Within DD-PBE0 on HSE06 geometries, a fluorine dopant on an oxygen site paired with a sulfur dopant on an oxygen site in baddeleyite-type HfO2 (charge 0, spin 1/2, on the O site with 3 Hf at a mean 2.08 Å and the O site with 3 Hf at a mean 2.08 Å, about C1 symmetry, nucleus: Hf with 7 O at 2.05 to 2.26 Å, 3.17 Å from the atom with the most spin) (remark: hardly checked against measurements for such a metal; this charge is never the stable one; the orbital term is left out, and may be large; the isotropic part lacks core polarization) is found to have a Hf-177 isotropic HFCC of -18.6 MHz and a ¹⁷⁷Hf dipolar HFC A_dip (A∥ = A_iso + 2A_dip) of 4.86 MHz.
The etch step F2(g) → 2 F (together on the site's own Ge), with the surface's Ge-Ge (the named bond) and Ge-F parted, and Ge-F formed (the first reaction of F2 near the Ge-Ge back bond of (*Ge)(*GeH)2GeF) on (110)-oriented germanium in which every top surface atom carries one H atom (periodic slab with a lateral area of 1.36 nm²) was studied in HSE06-D3(BJ)//r²SCAN+rVV10 (remark: not checked against measurements), where its energy change on forming the product from the separated reactants equals -5.93 eV.